Compound; Space group; Theory; net magnetization [μ_B/atom]
S2 Se1 Zn3; Cmc2₁; r²SCAN; 0.00